Simulation summary

Calculations on the (710) surface of Na4Li2Cu4SiTe7 (space group C2221) with DFT (r2SCAN) yield a surface energy per unit area of 0.31 J/m^2.
With DFT (r2SCAN), we obtain for Mn₂Pd intermetallic (space group Pnma) a volume of 14.8 Å3/atom.
With DFT (r2SCAN), we obtain for Hf2TiN4 (space group C2/m) a volume of 11.1 Å3/atom.
Calculations on Al₂ZnB₂ON₄ (space group P2₁) with DFT (r2SCAN) yield a density of 3.67 g/cm^3, an energy relative to the most stable decomposition products of 124 meV per atom and a cohesive energy of the solid of 5.73 eV per atom.
Calculations on Li₁₆Cu₈V₇O₃₂P (space group P1) with r2SCAN+U yield a ΔEf of -2.11 eV per atom.
With r2SCAN+U, we obtain for Mn7SiO16 (space group Cmmm) a K0 of 258 GPa.
With r2SCAN+D4, we obtain for the hafnium platinum germanide HfPtGe (space group Pnma) a ΔEf of -0.96 eV per atom.
With r2SCAN+U, we obtain for the manganese indium molybdenum oxide MnInMoO₄ (space group Imma) a volume of 12.9 Å3/atom.
Calculations on TlMg2OsO6 (space group P-1) with hybrid DFT (HSE06) yield a volume of 12.0 Å3/atom.
With DFT (r2SCAN), we obtain for MgCo intermetallic (space group P4/nmm) a density of 4.47 g/cm^3, an energy relative to the most stable decomposition products of 76 meV per atom, a cohesive energy of the solid of 3.14 eV per atom and a total density of states (TDOS) at EF of 0.59 per eV per atom.
With DFT (r2SCAN), we obtain for the molybdenum aluminum carbide MoAl₄C₃ (space group P6₃/mmc) a ΔEf of -0.05 eV per atom.
With DFT (r2SCAN), we obtain for Si₃S₄ (space group P2₁2₁2₁) a density of 1.98 g/cm^3, an energy relative to the most stable decomposition products of 28 meV per atom and a cohesive energy of the solid of 4.31 eV per atom.